r2SCAN meta-GGA predicts that dilute-limit Sb incorporation in G-phase Co16Si7Zr6 (remark: it replaces Si; with a chemical potential of -1.77 eV for the replaced atom) has a heat of solution from its element of -0.13 eV.
r2SCAN meta-GGA predicts that dilute-limit Ga incorporation in orthorhombic copper germanium selenide in Imm2, No. 44 (remark: it replaces Ge; with a chemical potential of 0.0 eV for the replaced atom) has a heat of solution from its element of -1.18 eV.
r2SCAN meta-GGA gives dilute-limit Cu incorporation in Mo15S19 (molybdenum sulfide) in P63/m, No. 176 (remark: it replaces S; with a chemical potential of -1.47 eV for the replaced atom) a heat of solution from its element of 1.23 eV.
r2SCAN meta-GGA predicts that dilute-limit Si incorporation in CaGaN (calcium gallium nitride) in P4/nmm, No. 129 (remark: it replaces Ga; with a chemical potential of -0.5 eV for the replaced atom) has a heat of solution from its element of -0.84 eV.